Simulation summary

## ordered Cs0.5Rb0.5Fe2As2 [Cmmm], (100)-plane biaxial strain: -3.6%
PBE results
lattice constant a: 5.420 Å
unit cell dimension b: 14.72 Å
c-axis lattice parameter: 5.119 Å
mass density: 6.030 g/cc
mean nearest-neighbour (NN) spacing: 2.550 Å
minimum distance from Cs to its nearest neighbors: 3.430 Å

## HTaO3 [R-3]
HSE06@PBE results
computed minimum direct band gap: 4.711 eV

## intermetallic CuAl [P-6m2]
r²SCAN results
remark: without LO-TO splitting
top zone-centre optical mode: 320 1/cm

## intermetallic CoAl3 [P4/mmm]
PET-OMat-S (machine-learned potential) results
softest optical mode frequency at q = 0 (negative if unstable): 72.84 1/cm

## ordered Hf0.5Ti0.5O2 [I-4m2], (001)-plane biaxial strain: +1.6%
GW (G0W0@PBE) results
computed band-gap energy: 3.88 eV
experimental value: Hf0.5Ti0.5O2 (orthorhombic, Pbcn): optical gap = 3.42 eV (nanostructure, nanocrystalline sputtered film, allowed indirect transition, optical transmission)

## zirconium tantalum niobium nitride (ZrTa3Nb4N8) [P3m1], (0001)-plane biaxial strain: +0.5%
r²SCAN results
mean atomic volume: 10.9 A^3/atom

## ordered VS0.25Se0.25Te1.5 [P3m1]
rev-vdW-DF2 results
average DOS within approximately ±0.4 eV of the Fermi level: 0.637 states/eV per atom
spin polarisation of the electronic states near the Fermi level: -14.97 %
largest on-site spin moment: 0.863 μ_B

## zinc manganese nitride (Zn2Mn2N) [Cmmm]
PET-OMat-S (machine-learned potential) results
remark: doubtful: it relaxed to a cell whose proportions differ from the given one's by over 8%
compression modulus: 91 GPa

## LaScBi2O6 [R3]
r2SCAN+rVV10 results
electron effective mass: 0.92 mₑ

## ordered Li0.5K0.5F [P4/mmm], lattice parameters set to LiAgF2 values
PBEsol results
computed band-gap energy: 6.07 eV

## c-BAs
r²SCAN results
mass density: 5.202 g/cc
mean nearest-neighbour (NN) spacing: 2.071 Å
lattice constant a: 4.784 Å
average distance from the As site to its 4 nearest neighbors: 2.071 Å
experimental value: density = 5.22 g/cm³ (zincblende, 300 K), a = 4.777 Å

## InSbO2 [R-3m]
PBE results
remark: doubtful
average DOS within approximately ±0.2 eV of the Fermi level: 0.067 states/eV per atom